Simulation summary

- α-cristobalite SiO₂(101) slab bearing 4.9 single silanols (≡Si-OH) per square nanometer of surface, band of the symmetric Si-C stretch of CH3 bonded to Si (mixed with the symmetric Si-O stretch of O bonded to two Si; one mode per cell) at the reacting site before the step O-SiMe3* + MoO2Cl2 → O-MoO2Cl* + SiMe3Cl (earlier: SiMe3(NMe2) binds at O-H and loses NMe2 as HNMe2), supercell cross-section 1.6 nm²: r2SCAN+rVV10 mean bond distance of the stretching bonds 1.860 Å, axial component of the bond's Cartesian interatomic force constant 15.3 eV/Å²
- β-Si₃N₄(0001) with OH and NH coverages of 6.0 and 6.0 nm⁻², band of the N-H stretch of hydrogen-bonded NH bonded to two Si (one mode per cell) at the reacting site before the step O-H* + Hf(NMe2)4 → O-Hf(NMe2)3* + HNMe2, supercell cross-section 1.5 nm²: DFT-PBEsol mean bond distance of the stretching bonds 1.038 Å